DFT results

Calculations on an O atom (neighbours Zn at 2.03 Å (which has 5 O), In at 2.05 Å (6 O), In at 2.14 Å (4 O); 3.57 Å from the defect) at an O vacancy holding one H (charge -1; as H on metal; the missing O was bonded to 1 In, 1 Ga and 1 Zn; nearest metals Zn at 1.6 Å, In at 2.0 Å, Ga at 2.5 Å, Zn at 3.1 Å and Zn at 3.5 Å) in a-InGaZnO4 (cooling rate 270 K/ps) with r2SCAN ΔSCF (remark: not checked against measurements; a learned potential made the glass; it may ionize in a larger cell; metals trap two of the electrons, and in HSE06 such forms are almost never as stable as charge +1; includes a lasting rearrangement of the glass; without the cell's charged background, about 0.2 eV higher per unit of positive charge) yield an EB(O 1s) − ⟨EB(O 1s, defect-free film)⟩ of -1.50 eV.